Calculated properties

hexachlorobenzene in No. 14 / r²SCAN+rVV10 / volume 17.8 Å³/atom
VPtAl in No. 194, ferromagnetic (10-10) planes stacked antiferromagnetically / DFT-r2SCAN / density of states within about 0.4 eV of the Fermi level 0.722 states/eV per atom / energy relative to the ferromagnetic start -44.22 meV per V atom
Y₂V₂CSi₂ in No. 12 / DFT-PBEsol / calculated band gap 0.00 eV
TiVCr in No. 74, constrained to the TiTaCr lattice / MACE-MPA-0 (machine-learned potential) / shear modulus (Hill average) 34.84 GPa / Young's modulus (Hill average) 91.03 GPa / Poisson's ratio (Hill average) 0.306 / longitudinal speed of sound in a polycrystal 4.794 km/s / transverse speed of sound in a polycrystal 2.533 km/s / elastic Debye temperature 339.0 K
Y₃MoO₆ in No. 148 / TM (remark: doubtful: it includes the strain energy of another functional's geometry) / formation energy -3.05 eV/atom
C₃₀H₃₆Br₂N₂O₄ in No. 2, external pressure of 0.5 GPa / rVV10 (remark: doubtful: the cell isn't fully relaxed) / electron effective mass 3.38 m_e
MnFe₆Al₅ in No. 65, biaxially strained by -1% in the (001) plane / DFT-PBEsol / density of states within about 0.4 eV of the Fermi level 1.202 states/eV per atom / spin polarisation near the Fermi level -17.77 % / largest spin moment on one atom 1.813 μB / energy relative to the unstrained cell 2.338 meV/atom / mean in-plane stress, positive in tension -3.120 GPa
ScZr₂In₃ in No. 65, biaxially strained by -1.2% in the (010) plane / DFT-r2SCAN / longest distance from Sc to its first shell of neighbours 3.164 Å / strain normal to the (010) plane 1.081 %